First-principles data

H interstitial in amorphous In-Ga-Zn-O (In:Ga:Zn = 10:1:1) (simulation cell of 177 atoms, sample ID 6, Fermi level at the conduction band bottom, energies vs. ½H2) was studied in HSE06 (relaxed in HSE06) (remark: a learned potential made the glass; the activation energy is too high, to judge by measurements), where its combined formation (lowest) and long-range migration energy, E_f + E_b, in the +1 charge state equals -0.31 eV.